Simulation summary

- FeIr7 (Fm-3m), at 20 GPa: LDA (remark: not the ground state) magnetization M 0.00 Bohr magnetons per atom
- Ag₅Cd (P4/mmm): r2SCAN intrinsic resistivity at 300 K 3.0 μΩ cm